First-principles data

r2SCAN meta-GGA predicts that ZnHgSeTe (P3m1, No. 156) has a lowest optical phonon at the zone centre (negative if imaginary) of 24.21 cm⁻¹.

DFT-LDA gives ordered CdSe0.5Te0.5 (P3m1, No. 156) (4 GPa) a lowest optical phonon at the zone centre (negative if imaginary) of 10.54 cm⁻¹.

r²SCAN+D3(BJ) predicts that wurtzite InN has a lowest optical phonon at the zone centre (negative if imaginary) of 86.38 cm⁻¹.

SevenNet-l3i5 (machine-learned potential) gives SnS (Pnma, No. 62) (uniaxially strained by -2% along [001]) a lowest optical phonon at the zone centre (negative if imaginary) of 22.90 cm⁻¹.

MACE-MPA-0 (machine-learned potential) predicts that GeSi13 (Cm, No. 8) has a lowest optical phonon at the zone centre (negative if imaginary) of 99.29 cm⁻¹.

DFT (PBE) gives SrAl4 (I4/mmm, No. 139) (uniaxially strained by -3% along [001]) a lowest optical phonon at the zone centre (negative if imaginary) of 36.25 cm⁻¹.

DFT (PBEsol) gives a two-dimensional (2D) nanosheet of ordered Hf0.5Zr0.5O2 (+1% in-plane uniaxial strain perpendicular to the shortest lattice vector) a lowest optical phonon at the zone centre (negative if imaginary) of 70.79 cm⁻¹.

PET-OMat-S (machine-learned potential) predicts that TiNbRu4PtAl3 (Amm2, No. 38) has a lowest optical phonon at the zone centre (negative if imaginary) of 85.43 cm⁻¹.